First-principles data

AgZnGaTe3 (space group Cm) / MACE-MPA-0+D3(BJ) (machine-learned potential) / shear modulus (Hill average): 15.02 GPa / Young's modulus (Hill average): 40.67 GPa / Poisson's ratio (Hill average): 0.354 / longitudinal speed of sound in a polycrystal: 3.377 km/s / transverse speed of sound in a polycrystal: 1.605 km/s / elastic Debye temperature: 173.6 K